Simulation summary

formula; space group; theory; result
PHF2; P-1; r2SCAN+D4; volume 13.7 Å³/atom
LiYPd2; Fm-3m; GGA-PBE; volume 18.5 Å³/atom
Mg2ScCr3Se8; R-3m; r²SCAN; formation energy -1.21 eV/atom
Hf3WPt4In2; Cmmm; r²SCAN; magnetic moment 0.00 μB/atom
K2MnS2; Ibam; GGA-PBE; "density 2.44 g/cm³; energy above competing phases -36 meV/atom; cohesive energy 3.39 eV/atom"
LiCuIn2Se4; I-4; r²SCAN; magnetic moment 0.00 μB/atom
Cs2FeAuCl6; I4/mmm; r2SCAN+U+rVV10; volume 27.1 Å³/atom
Rb2CdO2; Ibam; r²SCAN; formation energy -1.23 eV/atom
Ag2Be3Te4; P-4m2; HSE; theoretical least direct gap 1.77 eV
LaNF; C2/m; r2SCAN+rVV10; bulk modulus 119 GPa
LaAgOSe; P4/nmm; G0W0 from r2SCAN; excess of the least direct gap over the band gap by G0W0 from r2SCAN 0.00 eV
EuHg; Pm-3m; r²SCAN; bulk modulus 42 GPa